{"compound": "scandium gallium aluminum nitride (ScGa2AlN4)", "space_group": "P-42m", "system": "(100) in-plane biaxial strain of -1.6%", "method": "HSE06+BSE", "n(589 nm) with excitonic effects": 2.539}
{"compound": "C2BrNO", "space_group": "P-1", "system": "3 GPa", "method": "HSE06+D3", "lattice parameter a [angstrom]": 3.746, "lattice parameter b [angstrom]": 6.682, "c [angstrom]": 7.116, "density [g/cc]": 2.781, "average distance from each atom to its closest neighbor [angstrom]": 1.313, "smallest first-neighbour distance of oxygen [angstrom]": 1.192}